Crystal & Space group & Case & Theory & Result \\
\hline
PbTlPt & F$\bar{4}$3m & (111) surface plane & r2SCAN+rVV10 & surface energy 0.70 J/m2 \\
inverse spinel Fe$_{2}$CuO$_{4}$ & Imma & - & r2SCAN & lead of parallel spins over the best other order -213 meV per magnetic atom \\
Zn$_{3}$IO$_{5}$F$_{3}$ & Cmmm & - & r2SCAN+rVV10 & volume 11.2 Å³/atom \\
Al$_{2}$NiS$_{3}$ & Cmc2$_{1}$ & - & r2SCAN & volume 17.6 Å³/atom \\
V$_{3}$Ca$_{5}$LiO$_{9}$ & C2/m & - & HSE06 & calculated band gap 2.14 eV \\
NaSi$_{6}$N$_{4}$ & Cc & - & r2SCAN & energy of formation -0.81 eV/atom \\
Ga4GeAs3 & P-43m & (111) surface & r2SCAN & adsorption energy of whole H2O in r2SCAN -0.56 eV \\
NaNbN2 & C2/c & - & r2SCAN & volume 12.1 Å³/atom \\